clean (-111) face of HfO2 in the monoclinic phase, C atom (bonded to 3 C and Ru; one of 2 alike) of intact adsorbed Ru(EtCp)2, adsorbate coverage of 0.76 per nm² / r²SCAN on r²SCAN+rVV10 geometries / ground-state partial charge on C from Bader analysis -0.07 e / atoms-in-molecules (AIM) charge on C with the core vacancy present and its charge counted -1.17 e / increase in the adsorbate's Bader electron population with the core hole (an overestimate of the charge transfer) 0.09
bare AlN(10-10), C atom (bonded to 3 H and Si; C-Si 1.87 Å) of intact adsorbed SiMe2(NMe2)2, coverage 1.08 per nm² / r²SCAN on r²SCAN+rVV10 geometries (remark: at best metastable, as a reacted form is lower) / ground-state partial charge on C from Bader analysis -0.75 e / atoms-in-molecules (AIM) charge on C with the core vacancy present and its charge counted -1.41 e / increase in the adsorbate's Bader electron population with the core hole (an overestimate of the charge transfer) 0.15
bare (110)-oriented molybdenum surface, C atom (bonded to 3 H and C) of intact adsorbed EtCOOH, adsorbate coverage of 0.89 per nm² / r²SCAN on r²SCAN+rVV10 geometries / ground-state partial charge on C from Bader analysis -0.01 e / atoms-in-molecules (AIM) charge on C with the core vacancy present and its charge counted -1.13 e / increase in the adsorbate's Bader electron population with the core hole (an overestimate of the charge transfer) 0.40
am-Al2O3 with a surface OH concentration of 7.2 per nm², C atom (in CH3; bonded to 3 H, and to Al of the surface) of reacted InMe3 (split into C2H6In (on O) and CH3 (on Al)), adsorbate coverage of 0.90 per nm² / r²SCAN on r²SCAN+rVV10 geometries (remark: one small patch, and a learned potential made the glass; the surface is metastable, as it has a lower form; other products may be lower) / ground-state partial charge on C from Bader analysis -0.69 e / atoms-in-molecules (AIM) charge on C with the core vacancy present and its charge counted -1.34 e / increase in the adsorbate's Bader electron population with the core hole (an overestimate of the charge transfer) 0.17
bare (111)-oriented copper surface, C atom (in C5O5W; bonded to O and W, and to Cu of the surface; one of 2 alike) of reacted W(CO)6 (split into C5O5W (on Cu) and CO (on Cu)), adsorbate coverage of 1.14 per nm² / r²SCAN on r²SCAN+rVV10 geometries (remark: other products may be lower) / ground-state partial charge on C from Bader analysis 0.77 e / atoms-in-molecules (AIM) charge on C with the core vacancy present and its charge counted 0.12 e / increase in the adsorbate's Bader electron population with the core hole (an overestimate of the charge transfer) 0.89
pristine RuAl (110) facet, C atom (in C2H5S; bonded to 2 H, C and S) of reacted EtSH (split into C2H5S (on Ru) and H (on Ru)), adsorbate coverage of 1.00 per nm² / r²SCAN on r²SCAN+rVV10 geometries (remark: other products may be lower) / ground-state partial charge on C from Bader analysis -0.13 e / atoms-in-molecules (AIM) charge on C with the core vacancy present and its charge counted -1.08 e / increase in the adsorbate's Bader electron population with the core hole (an overestimate of the charge transfer) 0.63
dehydrated amorphous SiO2 surface exposing strained silicon atoms and bearing 1.4 free OH groups per square nanometer, C atom (bonded to 3 H and C; one of 2 alike) of intact adsorbed acetylacetone (enol), adsorbate coverage of 0.69 per nm² / r²SCAN on r²SCAN+rVV10 geometries (remark: one small patch, and a learned potential made the glass; the surface is metastable, as it has a lower form; at best metastable, as a reacted form is lower) / ground-state partial charge on C from Bader analysis -0.03 e / atoms-in-molecules (AIM) charge on C with the core vacancy present and its charge counted -1.15 e / increase in the adsorbate's Bader electron population with the core hole (an overestimate of the charge transfer) 0.08 / difference between the highest and lowest initial-state C 1s shifts of like atoms 0.14 eV
bare (0001)-oriented ruthenium surface, C atom (bonded to 3 H and O; one of 4 alike) of intact adsorbed Hf(OMe)4, adsorbate coverage of 0.99 per nm² / r²SCAN on r²SCAN+rVV10 geometries (remark: the hole is probably overscreened in this small cell; a charge-transfer final state, so the main line may lie higher) / atoms-in-molecules (AIM) charge on C with the core vacancy present and its charge counted -0.56 e / increase in the adsorbate's Bader electron population with the core hole (an overestimate of the charge transfer) 0.60